Simulation summary

crystal  system  functional  remark  valence band edge of the top half of the slab, referenced to the vacuum level [eV]  LUMO level of the upper half of the slab relative to vacuum [eV]
diamond(111), with one H on each top C atom, after adsorbing 13.7 H per nm²  0.88 nm² cell  r2SCAN+rVV10  a rebuilt layer, which a real surface needn't reach; this method missed its lab check on level shifts  -4.04  -2.48
4H-SiC(000-1), with one H on each top C atom, after adsorbing 6.1 HF per nm²  0.98 nm² cell  r2SCAN+rVV10  a rebuilt layer, which a real surface needn't reach; on the hexagonally stacked one of this polytype's two terraces; this method missed its lab check on level shifts  -5.58  -2.64
SrO-terminated tetragonal SrTiO₃(001), initially clean, with 14.9 HCl nm⁻² adsorbed  1.21 nm² cell  HSE06//r2SCAN+rVV10  a lower structure may exist; a rebuilt layer, which a real surface needn't reach  -8.17  -4.83
rearranged OH-terminated amorphous Ta₂O₅ after adsorption of 0.8 HCl/nm²  1.27 nm² cell  r2SCAN+rVV10  one patch of a glass that a learned potential made; the starting surface has a lower form  -6.92  -3.40
Si(110) with top-site H termination (one H per top Si atom) and 2.4 I per nm² substituted for H  1.25 nm² cell  HSE06//r2SCAN+rVV10  r2SCAN+rVV10 missed its lab check on level shifts  -5.49  -3.85
clean p(2×2)-reconstructed Ge(100) surface with asymmetric (buckled) dimers after uptake of 9.4 Cl atoms/nm²  1.28 nm² cell  HSE06//r2SCAN+rVV10  a rebuilt layer, which a real surface needn't reach; r2SCAN+rVV10 missed its lab check on level shifts  -6.81  -5.21
initially bare rutile SnO2(110), after replacing 0.8 O per nm² by 2 F each  1.29 nm² cell  HSE06//r2SCAN+rVV10  sensitive to the slab's thickness  -8.91  -6.50
initially bare GaN(10-10), after adsorbing 4.1 HBr per nm²  0.99 nm² cell  r2SCAN+rVV10  -  -7.10  -3.98